Simulation summary

At the r2SCAN level, Ti3Al2O [P4132] shows a heat of formation of -1.29 eV per atom. At the PBEsol level, cubic Co21Ge2B6 [Fm-3m] shows a heat of formation of -0.25 eV per atom. According to r2SCAN, AgTe2 [Pa-3] has a heat of formation of -0.04 eV per atom. At the r2SCAN level, Er5BS4 [I4/m] shows a heat of formation of -1.97 eV per atom. At the r2SCAN level, monoclinic AlGaTe3 [Cc] shows a heat of formation of -0.47 eV per atom. According to r2SCAN, hcp Mg [P63/mmc] has a heat of formation of 0.00 eV per atom. According to r2SCAN, orthorhombic Nb6Si5 [Ibam] has a heat of formation of -0.63 eV per atom. According to r2SCAN+rVV10, trigonal TlGaSe2O8 [P321] has a heat of formation of -1.01 eV per atom.